tetragonal Mg2CdAs2 [I41/acd], temperature: 300
functional: Boltzmann equation in PET-MAD, on a structure that the potential relaxed and DFT didn't
share of the lattice thermal conductivity that is tunnelling between modes at 300 K by the Boltzmann equation in a learned potential: 23.39 %
share of the heat-carrying phonons' scattering that is by four-phonon collisions at 300 K by the Boltzmann equation in a learned potential: 5.7 %
free path beyond which half of the heat is carried at 300 K by the Boltzmann equation in a learned potential: 60.3 nm
lattice thermal conductivity along a at 300 K by the Boltzmann equation in a learned potential: 1.15 W/(m K)
lattice thermal conductivity along b at 300 K by the Boltzmann equation in a learned potential: 1.15 W/(m K)
lattice thermal conductivity along c at 300 K by the Boltzmann equation in a learned potential: 1.01 W/(m K)

tetragonal Mg2ZnAsP [I41/acd], temperature: 300
functional: Boltzmann equation in PET-MAD, on a structure that the potential relaxed and DFT didn't
share of the lattice thermal conductivity that is tunnelling between modes at 300 K by the Boltzmann equation in a learned potential: 31.92 %
share of the heat-carrying phonons' scattering that is by four-phonon collisions at 300 K by the Boltzmann equation in a learned potential: 7.4 %
free path beyond which half of the heat is carried at 300 K by the Boltzmann equation in a learned potential: 32.5 nm
lattice thermal conductivity along a at 300 K by the Boltzmann equation in a learned potential: 1.25 W/(m K)
lattice thermal conductivity along b at 300 K by the Boltzmann equation in a learned potential: 1.25 W/(m K)
lattice thermal conductivity along c at 300 K by the Boltzmann equation in a learned potential: 0.87 W/(m K)

tetragonal Bi2CuO4 (copper bismuthate) [P4/ncc], temperature: 300
functional: Boltzmann equation in PET-OMat, on a structure that the potential relaxed and DFT didn't
share of the lattice thermal conductivity that is tunnelling between modes at 300 K by the Boltzmann equation in a learned potential: 10.00 %
share of the heat-carrying phonons' scattering that is by four-phonon collisions at 300 K by the Boltzmann equation in a learned potential: 7.0 %
free path beyond which half of the heat is carried at 300 K by the Boltzmann equation in a learned potential: 47.2 nm
lattice thermal conductivity along a at 300 K by the Boltzmann equation in a learned potential: 3.17 W/(m K)
lattice thermal conductivity along b at 300 K by the Boltzmann equation in a learned potential: 3.17 W/(m K)
lattice thermal conductivity along c at 300 K by the Boltzmann equation in a learned potential: 3.72 W/(m K)

Mg2OsO6 [P42/mnm], temperature: 300, grain: 50
functional: Boltzmann equation in PET-MAD, on a structure that the potential relaxed and DFT didn't
share of the lattice thermal conductivity that is tunnelling between modes at 300 K by the Boltzmann equation in a learned potential: 4.89 %
share of the heat-carrying phonons' scattering that is by four-phonon collisions at 300 K by the Boltzmann equation in a learned potential: 3.6 %
free path beyond which half of the heat is carried at 300 K by the Boltzmann equation in a learned potential: 44.0 nm
lattice thermal conductivity along a at 300 K by the Boltzmann equation in a learned potential: 11.38 W/(m K)
lattice thermal conductivity along b at 300 K by the Boltzmann equation in a learned potential: 11.38 W/(m K)
lattice thermal conductivity along c at 300 K by the Boltzmann equation in a learned potential: 9.13 W/(m K)

AlNb3O6 [P6322], temperature: 300
functional: Boltzmann equation in PET-MAD, on a structure that the potential relaxed and DFT didn't
share of the lattice thermal conductivity that is tunnelling between modes at 300 K by the Boltzmann equation in a learned potential: 1.74 %
share of the heat-carrying phonons' scattering that is by four-phonon collisions at 300 K by the Boltzmann equation in a learned potential: 1.6 %
free path beyond which half of the heat is carried at 300 K by the Boltzmann equation in a learned potential: 51.3 nm
lattice thermal conductivity along a at 300 K by the Boltzmann equation in a learned potential: 26.60 W/(m K)
lattice thermal conductivity along b at 300 K by the Boltzmann equation in a learned potential: 26.60 W/(m K)
lattice thermal conductivity along c at 300 K by the Boltzmann equation in a learned potential: 12.92 W/(m K)

monoclinic Mg3N2 (magnesium nitride) [C2/m], temperature: 300
functional: Boltzmann equation in PET-MAD, on a structure that the potential relaxed and DFT didn't
share of the lattice thermal conductivity that is tunnelling between modes at 300 K by the Boltzmann equation in a learned potential: 15.91 %
share of the heat-carrying phonons' scattering that is by four-phonon collisions at 300 K by the Boltzmann equation in a learned potential: 9.8 %
free path beyond which half of the heat is carried at 300 K by the Boltzmann equation in a learned potential: 7.4 nm
lattice thermal conductivity along a at 300 K by the Boltzmann equation in a learned potential: 5.90 W/(m K)
lattice thermal conductivity along b at 300 K by the Boltzmann equation in a learned potential: 6.33 W/(m K)
lattice thermal conductivity along c at 300 K by the Boltzmann equation in a learned potential: 5.22 W/(m K)

ZnInSbTe [R3m], temperature: 300
functional: Boltzmann equation in PET-MAD, on a structure that the potential relaxed and DFT didn't
share of the lattice thermal conductivity that is tunnelling between modes at 300 K by the Boltzmann equation in a learned potential: 0.70 %
share of the heat-carrying phonons' scattering that is by four-phonon collisions at 300 K by the Boltzmann equation in a learned potential: 15.5 %
free path beyond which half of the heat is carried at 300 K by the Boltzmann equation in a learned potential: 127.8 nm
lattice thermal conductivity along a at 300 K by the Boltzmann equation in a learned potential: 8.71 W/(m K)
lattice thermal conductivity along b at 300 K by the Boltzmann equation in a learned potential: 8.71 W/(m K)
lattice thermal conductivity along c at 300 K by the Boltzmann equation in a learned potential: 8.80 W/(m K)

orthorhombic ordered Cs2Ga0.5Al0.5Sb2 [Pnma], temperature: 300
functional: Boltzmann equation in PET-MAD, on a structure that the potential relaxed and DFT didn't
share of the lattice thermal conductivity that is tunnelling between modes at 300 K by the Boltzmann equation in a learned potential: 30.54 %
share of the heat-carrying phonons' scattering that is by four-phonon collisions at 300 K by the Boltzmann equation in a learned potential: 20.6 %
free path beyond which half of the heat is carried at 300 K by the Boltzmann equation in a learned potential: 9.3 nm
lattice thermal conductivity along a at 300 K by the Boltzmann equation in a learned potential: 0.23 W/(m K)
lattice thermal conductivity along b at 300 K by the Boltzmann equation in a learned potential: 0.27 W/(m K)
lattice thermal conductivity along c at 300 K by the Boltzmann equation in a learned potential: 0.31 W/(m K)

monoclinic NaCuO2 (sodium cuprate(III)) [C2/m], temperature: 300, grain: 50
functional: Boltzmann equation in PET-MAD, on a structure that the potential relaxed and DFT didn't
share of the lattice thermal conductivity that is tunnelling between modes at 300 K by the Boltzmann equation in a learned potential: 1.52 %
share of the heat-carrying phonons' scattering that is by four-phonon collisions at 300 K by the Boltzmann equation in a learned potential: 13.6 %
free path beyond which half of the heat is carried at 300 K by the Boltzmann equation in a learned potential: 26.3 nm
lattice thermal conductivity along a at 300 K by the Boltzmann equation in a learned potential: 5.95 W/(m K)
lattice thermal conductivity along b at 300 K by the Boltzmann equation in a learned potential: 35.14 W/(m K)
lattice thermal conductivity along c at 300 K by the Boltzmann equation in a learned potential: 7.75 W/(m K)

orthorhombic IrSnP [Pmn21], temperature: 300
functional: Boltzmann equation in PET-MAD, on a structure that the potential relaxed and DFT didn't
share of the lattice thermal conductivity that is tunnelling between modes at 300 K by the Boltzmann equation in a learned potential: 0.25 %
share of the heat-carrying phonons' scattering that is by four-phonon collisions at 300 K by the Boltzmann equation in a learned potential: 4.8 %
free path beyond which half of the heat is carried at 300 K by the Boltzmann equation in a learned potential: 82.4 nm
lattice thermal conductivity along a at 300 K by the Boltzmann equation in a learned potential: 14.35 W/(m K)
lattice thermal conductivity along b at 300 K by the Boltzmann equation in a learned potential: 15.82 W/(m K)
lattice thermal conductivity along c at 300 K by the Boltzmann equation in a learned potential: 18.34 W/(m K)

tetragonal MgBeTe2 [I-42d], temperature: 300
functional: Boltzmann equation in PET-MAD, on a structure that the potential relaxed and DFT didn't
share of the lattice thermal conductivity that is tunnelling between modes at 300 K by the Boltzmann equation in a learned potential: 0.77 %
share of the heat-carrying phonons' scattering that is by four-phonon collisions at 300 K by the Boltzmann equation in a learned potential: 14.0 %
free path beyond which half of the heat is carried at 300 K by the Boltzmann equation in a learned potential: 111.0 nm
lattice thermal conductivity along a at 300 K by the Boltzmann equation in a learned potential: 18.04 W/(m K)
lattice thermal conductivity along b at 300 K by the Boltzmann equation in a learned potential: 18.04 W/(m K)
lattice thermal conductivity along c at 300 K by the Boltzmann equation in a learned potential: 15.71 W/(m K)

tetragonal TlYTe4 [I4/mcm], temperature: 300
functional: Boltzmann equation in PET-MAD, on a structure that the potential relaxed and DFT didn't
share of the lattice thermal conductivity that is tunnelling between modes at 300 K by the Boltzmann equation in a learned potential: 16.74 %
share of the heat-carrying phonons' scattering that is by four-phonon collisions at 300 K by the Boltzmann equation in a learned potential: 18.3 %
free path beyond which half of the heat is carried at 300 K by the Boltzmann equation in a learned potential: 7.5 nm
lattice thermal conductivity along a at 300 K by the Boltzmann equation in a learned potential: 0.70 W/(m K)
lattice thermal conductivity along b at 300 K by the Boltzmann equation in a learned potential: 0.70 W/(m K)
lattice thermal conductivity along c at 300 K by the Boltzmann equation in a learned potential: 0.23 W/(m K)

orthorhombic Sr2CdSb2 [Cmc21], temperature: 300
functional: Boltzmann equation in PET-MAD, on a structure that the potential relaxed and DFT didn't
share of the lattice thermal conductivity that is tunnelling between modes at 300 K by the Boltzmann equation in a learned potential: 15.17 %
share of the heat-carrying phonons' scattering that is by four-phonon collisions at 300 K by the Boltzmann equation in a learned potential: 6.8 %
free path beyond which half of the heat is carried at 300 K by the Boltzmann equation in a learned potential: 12.6 nm
lattice thermal conductivity along a at 300 K by the Boltzmann equation in a learned potential: 1.37 W/(m K)
lattice thermal conductivity along b at 300 K by the Boltzmann equation in a learned potential: 0.74 W/(m K)
lattice thermal conductivity along c at 300 K by the Boltzmann equation in a learned potential: 0.93 W/(m K)

trigonal Mg2VO3 [P-3m1], temperature: 300
functional: Boltzmann equation in PET-OMat, on a structure that the potential relaxed and DFT didn't
share of the lattice thermal conductivity that is tunnelling between modes at 300 K by the Boltzmann equation in a learned potential: 1.61 %
share of the heat-carrying phonons' scattering that is by four-phonon collisions at 300 K by the Boltzmann equation in a learned potential: 11.1 %
free path beyond which half of the heat is carried at 300 K by the Boltzmann equation in a learned potential: 18.0 nm
lattice thermal conductivity along a at 300 K by the Boltzmann equation in a learned potential: 22.22 W/(m K)
lattice thermal conductivity along b at 300 K by the Boltzmann equation in a learned potential: 22.22 W/(m K)
lattice thermal conductivity along c at 300 K by the Boltzmann equation in a learned potential: 17.78 W/(m K)

cubic Zn3BeTe4 [P-43m], temperature: 300
functional: Boltzmann equation in PET-MAD, on a structure that the potential relaxed and DFT didn't
share of the lattice thermal conductivity that is tunnelling between modes at 300 K by the Boltzmann equation in a learned potential: 0.94 %
share of the heat-carrying phonons' scattering that is by four-phonon collisions at 300 K by the Boltzmann equation in a learned potential: 17.1 %
free path beyond which half of the heat is carried at 300 K by the Boltzmann equation in a learned potential: 453.1 nm
lattice thermal conductivity along a at 300 K by the Boltzmann equation in a learned potential: 19.80 W/(m K)
lattice thermal conductivity along b at 300 K by the Boltzmann equation in a learned potential: 19.80 W/(m K)
lattice thermal conductivity along c at 300 K by the Boltzmann equation in a learned potential: 19.80 W/(m K)

K4Ga4Ge19 [P-43n], temperature: 300
functional: Boltzmann equation in PET-MAD, on a structure that the potential relaxed and DFT didn't
share of the lattice thermal conductivity that is tunnelling between modes at 300 K by the Boltzmann equation in a learned potential: 9.65 %
share of the heat-carrying phonons' scattering that is by four-phonon collisions at 300 K by the Boltzmann equation in a learned potential: 10.5 %
free path beyond which half of the heat is carried at 300 K by the Boltzmann equation in a learned potential: 94.9 nm
lattice thermal conductivity along a at 300 K by the Boltzmann equation in a learned potential: 3.00 W/(m K)
lattice thermal conductivity along b at 300 K by the Boltzmann equation in a learned potential: 3.00 W/(m K)
lattice thermal conductivity along c at 300 K by the Boltzmann equation in a learned potential: 3.00 W/(m K)